amorphous SiO2 slab terminated with OH at an areal density of 4.1 nm⁻², etch step (*O)2SiF2 + MeOH(g) → (*O)SiF2(OCH3) + *OH (MeOH breaking the Si-O back bond; once the site has reacted with 1 HF), at the Si that starts bonded to F at 1.57, F at 1.58, O at 1.59 and O at 1.61 Å, whose 1.61 Å bond breaks, 1.45 nm² cell by RPBE//r2SCAN+rVV10 (remark: r2SCAN+rVV10 missed its lab check on barriers; a higher saddle may lie on the way; one patch of a glass that a learned potential made; one site of one small amorphous model; the surface is metastable, as it has a lower form) => activation barrier relative to the adsorbed reactants 1.70 eV, transition-state energy relative to the separated reactants 1.32 eV, reverse activation barrier 1.36 eV
bare Si(001)-2×1 surface, reaction SnCl4(g) → SnCl3* + Cl* (dissociative adsorption; the two halves go to the two atoms of one dimer) at whichever two nearby dimer atoms give the lowest path (bare Si and bare Si), 2.36 nm² cell by r2SCAN+rVV10 (remark: this method missed its lab check on barriers; no saddle was found) => activation energy from the start of the reaction path 0.00 eV
Si0.5Ge0.5(100)-(2×1) slab with every dimer atom bonded to a single H, etch step Cl2(g) → Cl (on a further Ge) + Cl (on a further Si), with the surface's Si-Ge parted (the first reaction of Cl2 near the Si-Ge dimer bond of (*Ge)2(*GeH)SiH), at a site where one Ge atom starts bonded to H at 1.54, Si at 2.40, Si at 2.41, Si at 2.44 Å, 1.22 nm² cell by RPBE//r2SCAN+rVV10 (remark: r2SCAN+rVV10 missed its lab check on barriers; another bond may react more easily; one random arrangement of the alloy) => activation barrier relative to the adsorbed state 0.34 eV, transition-state energy relative to the separated reactants 0.43 eV, reverse activation barrier, E_a,rev 2.84 eV, effective barrier, defined as the largest rise from any state to a later state 0.43 eV